Within DFT-PBE, Ru₂PtNiGe₄ (space group Pm, monoclinic) is found to have a unit-cell parameter a of 5.702 Å, a b of 3.259 Å, a c-axis length of 6.512 Å, a volumetric mass density of 10.24 g cm⁻³, an avg. NN distance rNN of 2.451 Å and an interaxial angle β in the conventional cell of 90.29 degrees.
A sheet of PbI2 was studied in DFT-PBEsol, where its unit-cell parameter a equals 4.540 Å, its avg. NN distance rNN equals 3.216 Å and its thickness between the outermost atoms equals 3.726 Å.